PBEsol run on Mg3Pt2Ga4 (C2/m) finished: atomic volume = 16.6 Å3/atom
r²SCAN run on Mg3HgZn3O7 (R3m, No. 160) finished: directionally averaged hole effective mass (harmonic mean) = 0.671 m_e
PBEsol run on tetragonal double perovskite Cs2AgAuCl6, ε_[001] = +2.4%, uniaxial finished: calculated minimum vertical band gap = 0.646 eV
r²SCAN run on Pd5Sn2 (P4/mmm) finished: C33 = 193.2 GPa, C44 = 76.77 GPa, Hill-averaged Poisson ratio = 0.340, longitudinal wave speed c_L in a polycrystal = 4.566 km s⁻¹, S-wave velocity of the polycrystalline material = 2.251 km s⁻¹, Debye temperature Θ_D from the average sound velocity = 290.9 K